Relaxed structures from a DFT study of O on S's site at the S core of the 30° Shockley partial in ZnS (F-43m)

They can include metastable forms and reference structures, such as a clean host or a free molecule. Learned potentials proposed many of the starting structures, and made any amorphous part.

The defect in the dipole's cell (OS287Zn288, charge +3, net moment 0.5 μB), relaxed in r2SCAN:
576
Lattice="20.4859 -18.6917 0.9476 19.2474 18.6917 -1.1336 0 0 15.2456" pbc="T T T"
Zn 12.667 9.675 -0.454
Zn 25.9 9.768 -0.528
S 12.69 12.03 -0.456
S 25.903 12.089 -0.491
S 14.905 5.798 -0.394
S 21.554 5.833 -0.361
Zn 17.111 6.581 -0.357
Zn 23.735 6.637 -0.422
S 17.094 8.916 -0.394
S 23.715 8.961 -0.442
Zn 19.295 9.701 -0.391
S 19.307 12.037 -0.372
Zn 14.907 12.796 -0.385
Zn 21.504 12.829 -0.403
Zn 21.621 3.508 -0.276
S 21.537 15.16 -0.336
Zn 17.176 15.934 -0.296
S 17.469 -0.405 -0.056
S 24.022 -0.404 -0.077
Zn 19.641 0.389 -0.082
Zn 26.153 0.439 -0.108
Zn 17.603 -2.734 0.087
Zn 24.204 -2.744 0.112
S 15.426 -3.537 0.167
S 28.751 -3.448 0.22
Zn 11.071 -2.877 0.236
Zn 28.738 -5.833 0.312
S 13.279 -6.671 0.373
Zn 30.991 -2.776 0.544
Zn 8.848 -5.813 0.553
S 8.865 -3.487 0.628
S 35.443 -3.548 0.632
Zn 4.479 -2.719 0.743
S 31.185 -0.397 0.816
S 37.785 -0.415 0.768
Zn 35.613 0.384 0.811
S 4.58 -0.401 0.891
Zn 2.423 0.404 0.941
S 35.754 2.715 0.988
Zn 8.609 0.331 1.113
Zn 31.471 3.606 1.118
S 9.315 2.537 1.241
Zn 4.865 3.467 1.151
S 31.446 5.905 1.186
Zn 29.256 0.629 1.321
Zn 7.129 6.564 1.29
S 29.256 2.876 1.351
S 11.551 5.709 1.419
Zn 27.021 6.694 1.355
S 27.013 9.004 1.366
Zn 24.804 12.878 1.421
Zn 11.588 3.333 1.485
S 24.854 5.862 1.48
Zn 13.756 6.534 1.502
Zn 20.434 6.605 1.542
S 13.769 8.887 1.458
S 20.412 8.936 1.512
Zn 15.977 9.675 1.509
Zn 22.604 9.734 1.468
S 16.002 12.02 1.522
S 22.613 12.064 1.492
Zn 18.208 12.808 1.537
S 16.115 2.703 1.611
S 22.736 2.717 1.639
Zn 18.312 3.486 1.636
Zn 24.889 3.545 1.558
S 18.24 5.817 1.553
S 18.259 15.148 1.604
Zn 20.463 15.949 1.581
S 20.737 -0.403 1.838
S 27.323 -0.384 1.827
Zn 16.311 0.381 1.814
Zn 22.905 0.394 1.817
S 14.128 -0.418 1.851
S 23.107 -15.959 2.043
S 18.697 -3.511 2.006
S 25.357 -3.493 2.038
Zn 14.287 -2.745 2.041
Zn 20.887 -2.736 1.985
Zn 18.716 -15.177 2.066
S 25.393 -12.877 2.144
S 18.768 -12.845 2.134
Zn 20.976 -12.061 2.11
S 20.991 -9.724 2.123
Zn 23.199 -8.954 2.132
S 23.188 -6.61 2.09
Zn 18.759 -5.844 2.089
Zn 25.394 -5.848 2.13
Zn 27.567 -2.753 2.088
Zn 14.413 -12.045 2.22
S 27.63 -9.768 2.206
Zn 16.593 -8.949 2.17
S 16.563 -6.621 2.151
S 29.851 -6.621 2.234
S 12.115 -3.537 2.191
S 14.395 -9.73 2.262
Zn 29.837 -8.988 2.289
Zn 12.151 -5.856 2.257
Zn 9.965 -8.917 2.389
S 9.947 -6.599 2.436
Zn 32.074 -5.885 2.391
O 7.586 -0.591 2.39
S 32.114 -3.523 2.452
Zn 34.353 -2.771 2.54
Zn 7.727 -2.493 2.508
S 5.581 -3.493 2.624
S 34.493 -0.422 2.706
Zn 32.361 0.431 2.745
Zn 38.884 0.389 2.686
S 1.328 -0.405 2.831
Zn 5.904 0.246 2.776
Zn 34.703 3.527 2.906
S 6.014 2.622 3.021
S 32.488 2.744 3.008
Zn 30.347 6.692 3.104
Zn 8.248 3.364 3.174
S 8.247 5.738 3.19
Zn 28.119 3.645 3.268
S 28.142 5.936 3.25
Zn 10.451 6.542 3.306
S 10.458 8.903 3.256
Zn 25.898 9.769 3.279
S 25.89 12.088 3.315
S 12.762 2.663 3.429
S 14.909 5.797 3.416
S 21.553 5.831 3.45
Zn 23.733 6.636 3.388
S 17.099 8.917 3.416
S 23.713 8.96 3.368
Zn 12.668 9.679 3.354
Zn 19.299 9.704 3.418
S 12.691 12.033 3.354
S 19.313 12.04 3.437
Zn 14.908 12.799 3.427
Zn 21.511 12.833 3.404
S 10.742 -0.473 3.539
S 26.008 2.749 3.469
Zn 14.963 3.46 3.497
Zn 21.615 3.504 3.535
Zn 17.112 6.58 3.451
S 21.551 15.166 3.476
Zn 17.179 15.935 3.517
S 19.435 2.71 3.556
S 17.418 -0.402 3.732
S 24.022 -0.404 3.74
Zn 12.883 0.324 3.709
Zn 19.601 0.384 3.719
Zn 26.154 0.441 3.706
Zn 22.008 -15.176 3.945
S 22.008 -3.507 3.904
Zn 17.566 -2.73 3.893
Zn 24.205 -2.743 3.926
S 19.796 -15.969 3.965
S 22.072 -12.841 4.011
Zn 17.687 -12.057 4.048
Zn 24.287 -12.069 4.032
S 24.312 -9.726 4.039
Zn 19.89 -8.95 4.031
S 19.866 -6.614 3.999
S 26.53 -6.603 4.045
Zn 15.445 -5.836 4.049
Zn 22.068 -5.847 3.991
S 15.378 -3.507 3.964
S 28.753 -3.448 4.03
S 15.481 -12.841 4.118
S 17.687 -9.726 4.073
Zn 26.524 -8.961 4.093
Zn 28.741 -5.833 4.121
Zn 10.97 -2.685 4.083
Zn 13.283 -8.936 4.164
S 13.252 -6.615 4.16
S 11.075 -9.688 4.279
Zn 8.82 -5.774 4.33
S 8.775 -3.452 4.372
S 35.445 -3.546 4.444
Zn 30.992 -2.775 4.354
Zn 4.5 -2.729 4.546
S 31.185 -0.397 4.626
S 37.788 -0.416 4.585
Zn 35.615 0.382 4.624
S 4.653 -0.399 4.655
Zn 2.47 0.398 4.715
S 35.758 2.712 4.799
Zn 4.872 3.483 4.884
Zn 31.472 3.615 4.928
S 31.446 5.915 4.995
Zn 29.258 0.635 5.13
S 9.415 2.669 5.131
Zn 7.13 6.588 5.06
S 29.258 2.881 5.161
S 11.585 5.804 5.238
Zn 27.019 6.694 5.166
S 27.009 9.005 5.175
Zn 24.795 12.854 5.234
Zn 11.618 3.462 5.294
S 24.851 5.86 5.291
Zn 13.794 6.577 5.312
S 13.786 8.92 5.269
S 20.41 8.935 5.324
Zn 15.994 9.693 5.319
Zn 22.602 9.728 5.279
S 16.013 12.035 5.332
S 22.605 12.058 5.306
Zn 18.22 12.819 5.347
Zn 9.716 0.327 5.396
S 16.111 2.708 5.424
Zn 18.307 3.486 5.448
Zn 24.884 3.542 5.369
S 18.239 5.818 5.364
Zn 20.433 6.603 5.353
S 18.273 15.158 5.415
Zn 20.479 15.962 5.393
S 22.73 2.714 5.451
S 14.091 -0.397 5.633
S 20.709 -0.404 5.642
S 27.328 -0.383 5.638
Zn 16.275 0.381 5.605
Zn 22.884 0.39 5.625
S 23.122 -15.961 5.837
S 18.674 -3.505 5.81
S 25.362 -3.493 5.848
Zn 14.243 -2.715 5.848
Zn 20.87 -2.736 5.793
Zn 18.719 -15.18 5.877
S 25.396 -12.863 5.926
S 18.773 -12.848 5.944
Zn 20.98 -12.062 5.919
S 20.997 -9.726 5.933
Zn 23.204 -8.955 5.94
S 23.194 -6.611 5.9
Zn 18.749 -5.839 5.898
Zn 25.399 -5.848 5.939
Zn 27.571 -2.752 5.898
Zn 14.409 -12.02 6.028
S 27.631 -9.75 6.004
Zn 16.587 -8.935 5.979
S 16.548 -6.606 5.956
S 29.854 -6.616 6.044
S 12.067 -3.515 5.985
S 14.382 -9.7 6.066
Zn 29.843 -8.983 6.096
Zn 12.129 -5.831 6.057
Zn 9.958 -8.906 6.189
S 9.927 -6.585 6.217
Zn 32.077 -5.882 6.203
S 32.115 -3.52 6.263
Zn 7.75 -2.699 6.341
S 5.568 -3.514 6.448
Zn 34.354 -2.769 6.352
S 34.491 -0.421 6.517
Zn 38.914 0.387 6.49
S 1.371 -0.392 6.629
S 7.817 -0.386 6.559
Zn 5.684 0.449 6.573
Zn 32.359 0.434 6.554
Zn 34.703 3.527 6.712
S 32.488 2.746 6.816
S 5.958 2.759 6.825
Zn 8.21 3.502 6.939
Zn 30.347 6.7 6.912
S 8.231 5.839 6.992
Zn 28.119 3.647 7.078
S 28.142 5.938 7.06
Zn 10.457 6.574 7.127
S 10.463 8.93 7.074
Zn 25.895 9.759 7.093
S 25.891 12.079 7.131
S 12.786 2.711 7.241
S 14.92 5.82 7.232
Zn 23.729 6.632 7.2
S 17.104 8.927 7.229
S 23.71 8.956 7.181
Zn 12.676 9.691 7.169
Zn 19.304 9.71 7.231
S 12.696 12.043 7.167
Zn 14.914 12.805 7.238
Zn 21.514 12.841 7.219
S 26.008 2.749 7.278
Zn 14.988 3.489 7.314
Zn 21.608 3.499 7.348
S 21.548 5.827 7.263
Zn 17.124 6.591 7.265
S 19.317 12.046 7.25
S 21.562 15.176 7.291
Zn 17.182 15.939 7.326
S 19.426 2.706 7.369
S 10.897 -0.418 7.499
S 17.38 -0.399 7.541
S 24.022 -0.406 7.54
Zn 19.574 0.378 7.528
Zn 26.153 0.441 7.512
Zn 13.028 0.404 7.55
Zn 22.021 -15.178 7.745
S 22.008 -3.51 7.704
Zn 17.544 -2.727 7.7
Zn 24.205 -2.745 7.733
S 19.807 -15.97 7.772
S 22.08 -12.842 7.818
Zn 24.295 -12.073 7.83
S 24.316 -9.727 7.847
Zn 19.893 -8.952 7.837
S 19.869 -6.617 7.8
Zn 22.07 -5.849 7.797
S 15.345 -3.494 7.769
S 28.755 -3.445 7.842
S 15.483 -12.841 7.916
Zn 17.689 -12.058 7.854
S 17.69 -9.729 7.872
Zn 26.526 -8.956 7.899
S 26.532 -6.599 7.856
Zn 15.431 -5.826 7.856
Zn 28.743 -5.829 7.931
Zn 10.975 -2.698 7.891
Zn 13.273 -8.91 7.975
S 13.226 -6.58 7.975
S 11.07 -9.678 8.083
Zn 8.839 -5.843 8.154
S 8.824 -3.523 8.226
Zn 30.994 -2.773 8.166
S 35.449 -3.541 8.255
Zn 4.511 -2.707 8.367
S 31.184 -0.395 8.437
S 37.794 -0.411 8.385
Zn 35.619 0.386 8.429
S 4.647 -0.372 8.504
Zn 8.98 0.407 8.509
Zn 2.458 0.406 8.556
S 35.76 2.716 8.607
Zn 4.838 3.525 8.726
Zn 31.471 3.612 8.737
S 31.444 5.912 8.801
Zn 29.255 0.632 8.94
S 9.309 2.706 8.869
Zn 7.117 6.623 8.885
S 29.256 2.879 8.971
Zn 27.02 6.691 8.977
S 27.012 9.001 8.988
Zn 24.801 12.859 9.048
Zn 11.562 3.403 9.082
S 11.564 5.764 9.053
S 24.852 5.859 9.102
Zn 13.773 6.558 9.125
S 13.778 8.906 9.083
S 20.409 8.935 9.136
Zn 15.987 9.686 9.132
Zn 22.601 9.731 9.092
S 16.009 12.029 9.144
S 22.609 12.062 9.118
S 16.105 2.699 9.245
Zn 24.886 3.541 9.179
S 18.237 5.813 9.179
Zn 20.431 6.603 9.167
Zn 18.215 12.815 9.159
S 18.267 15.155 9.226
Zn 20.471 15.957 9.203
S 22.733 2.714 9.259
Zn 18.305 3.482 9.266
S 20.726 -0.408 9.43
S 27.324 -0.383 9.447
Zn 16.27 0.374 9.445
Zn 22.896 0.389 9.427
S 14.058 -0.4 9.53
S 18.683 -3.514 9.599
Zn 20.876 -2.74 9.594
S 23.106 -15.952 9.657
Zn 18.722 -15.178 9.683
Zn 20.983 -12.063 9.726
S 20.997 -9.726 9.743
Zn 23.206 -8.955 9.75
S 16.556 -6.621 9.744
S 23.193 -6.611 9.711
Zn 18.754 -5.847 9.699
S 25.36 -3.494 9.658
Zn 27.569 -2.752 9.709
Zn 14.254 -2.727 9.683
S 18.775 -12.847 9.752
S 25.387 -12.832 9.752
Zn 14.411 -12.036 9.829
S 27.628 -9.723 9.822
Zn 16.592 -8.948 9.779
Zn 25.399 -5.849 9.751
S 14.389 -9.719 9.851
Zn 29.843 -8.968 9.913
S 29.855 -6.605 9.858
Zn 12.122 -5.796 9.889
S 12.039 -3.441 9.868
Zn 9.967 -8.925 10.009
Zn 32.079 -5.876 10.015
S 9.941 -6.603 10.052
S 32.117 -3.515 10.075
Zn 34.356 -2.766 10.162
Zn 7.792 -2.737 10.174
S 5.591 -3.501 10.26
S 34.495 -0.418 10.325
Zn 38.892 0.392 10.302
S 1.341 -0.396 10.443
S 7.965 -0.402 10.419
Zn 5.76 0.413 10.417
Zn 32.361 0.433 10.364
Zn 34.705 3.526 10.522
S 5.945 2.739 10.638
S 32.488 2.745 10.625
Zn 8.171 3.508 10.743
Zn 30.346 6.682 10.725
S 8.221 5.84 10.803
Zn 28.118 3.64 10.89
S 28.139 5.931 10.872
Zn 10.449 6.569 10.937
S 10.46 8.924 10.885
Zn 25.893 9.75 10.904
S 25.886 12.07 10.944
S 14.897 5.784 11.044
Zn 23.732 6.631 11.011
S 17.094 8.912 11.04
S 23.708 8.954 10.992
Zn 12.672 9.688 10.98
Zn 19.295 9.702 11.043
S 12.694 12.04 10.978
Zn 14.911 12.802 11.05
Zn 21.508 12.834 11.032
S 12.723 2.625 11.059
S 26.006 2.746 11.09
Zn 14.949 3.449 11.125
S 21.551 5.829 11.073
Zn 17.105 6.574 11.076
S 19.311 12.039 11.061
S 21.553 15.169 11.099
Zn 17.178 15.938 11.137
S 19.441 2.708 11.178
Zn 21.62 3.504 11.158
S 17.458 -0.412 11.321
Zn 19.632 0.384 11.324
Zn 26.151 0.439 11.324
S 24.019 -0.406 11.352
S 22.006 -3.509 11.514
Zn 17.584 -2.74 11.501
Zn 24.203 -2.746 11.544
Zn 13.112 0.378 11.524
S 19.796 -15.966 11.586
Zn 22.006 -15.171 11.565
S 22.074 -12.836 11.634
Zn 19.891 -8.953 11.648
S 19.865 -6.616 11.61
Zn 22.068 -5.85 11.609
S 15.401 -3.539 11.551
S 15.481 -12.841 11.726
Zn 17.689 -12.059 11.664
Zn 24.286 -12.058 11.659
S 17.686 -9.729 11.683
S 24.312 -9.717 11.666
Zn 26.525 -8.953 11.725
S 13.26 -6.649 11.742
S 26.53 -6.596 11.673
Zn 15.454 -5.867 11.656
Zn 28.741 -5.827 11.747
S 28.754 -3.443 11.655
Zn 13.286 -8.968 11.764
S 11.072 -9.699 11.901
Zn 11.026 -2.907 11.896
Zn 8.836 -5.876 11.986
Zn 30.993 -2.773 11.978
S 8.823 -3.551 12.078
S 35.445 -3.543 12.066
Zn 4.501 -2.719 12.178
S 31.186 -0.395 12.248
S 37.787 -0.413 12.2
Zn 35.614 0.386 12.244
S 4.617 -0.386 12.291
Zn 2.434 0.406 12.356
Zn 8.883 0.435 12.406
S 35.756 2.716 12.421
Zn 4.83 3.515 12.546
Zn 31.471 3.607 12.55
S 11.014 -0.589 12.614
S 31.445 5.905 12.617
S 9.296 2.707 12.661
Zn 7.121 6.596 12.717
Zn 29.256 0.629 12.752
S 29.256 2.876 12.783
Zn 27.018 6.683 12.79
S 27.004 8.992 12.801
Zn 11.563 3.401 12.918
S 11.558 5.755 12.859
S 24.85 5.857 12.914
Zn 13.768 6.552 12.937
S 13.774 8.899 12.892
S 20.407 8.934 12.947
Zn 15.983 9.681 12.942
Zn 22.6 9.726 12.904
S 22.602 12.054 12.93
Zn 24.793 12.846 12.863
S 16.126 2.703 13.046
Zn 24.888 3.54 12.992
S 18.238 5.821 12.988
Zn 20.433 6.605 12.977
S 16.006 12.025 12.955
Zn 18.212 12.812 12.97
S 18.261 15.152 13.036
Zn 20.465 15.958 13.013
S 22.735 2.714 13.072
Zn 18.321 3.496 13.07
Zn 16.457 0.398 13.243
Zn 22.899 0.39 13.244
S 14.328 -0.468 13.296
S 20.728 -0.404 13.256
S 27.323 -0.384 13.259
S 18.69 -3.512 13.421
Zn 20.882 -2.736 13.41
S 23.097 -15.955 13.47
Zn 18.718 -15.177 13.5
Zn 20.98 -12.061 13.544
S 23.19 -6.611 13.525
Zn 18.755 -5.846 13.515
S 25.357 -3.494 13.471
Zn 14.358 -2.8 13.487
Zn 27.567 -2.753 13.522
S 18.771 -12.845 13.566
S 25.384 -12.842 13.567
Zn 14.411 -12.04 13.644
S 20.993 -9.724 13.557
S 27.628 -9.744 13.642
Zn 16.59 -8.952 13.595
Zn 23.202 -8.956 13.571
S 16.557 -6.624 13.567
Zn 25.395 -5.849 13.567
S 14.386 -9.723 13.673
Zn 29.84 -8.981 13.727
S 29.852 -6.615 13.67
Zn 12.179 -6.012 13.698
S 12.228 -3.713 13.663
Zn 9.959 -8.949 13.828
Zn 32.076 -5.882 13.828
S 9.945 -6.633 13.877
S 32.114 -3.521 13.887
Zn 34.353 -2.77 13.974
Zn 7.747 -2.732 14.01
S 5.562 -3.522 14.072
S 34.492 -0.421 14.138
Zn 38.891 0.39 14.116
S 7.792 -0.408 14.246
Zn 5.634 0.398 14.243
Zn 32.359 0.431 14.178
S 1.34 -0.396 14.257
Zn 34.702 3.526 14.337
S 32.487 2.743 14.44
S 5.927 2.721 14.454
Zn 30.347 6.679 14.54
Zn 8.176 3.43 14.59
S 8.226 5.779 14.628
S 11.093 -0.592 14.728
Zn 28.12 3.64 14.703
S 28.14 5.929 14.685
S 10.456 8.902 14.696
S 12.773 2.645 14.844
Zn 10.444 6.542 14.753
S 26.008 2.746 14.903
Zn 14.975 3.469 14.932
S 19.443 2.712 14.99
Zn 13.193 0.357 15.128
S 22.007 -3.506 15.331
S 19.797 -15.968 15.401
Zn 22.011 -15.175 15.387
S 22.074 -12.84 15.449
S 19.864 -6.614 15.427
Zn 22.066 -5.847 15.422
S 15.479 -12.842 15.543
Zn 17.686 -12.058 15.479
Zn 24.292 -12.079 15.484
S 17.684 -9.728 15.5
S 24.312 -9.732 15.481
Zn 19.888 -8.951 15.462
Zn 26.524 -8.966 15.541
S 26.528 -6.606 15.485
Zn 15.463 -5.865 15.487
Zn 13.294 -8.984 15.607
S 11.076 -9.703 15.72
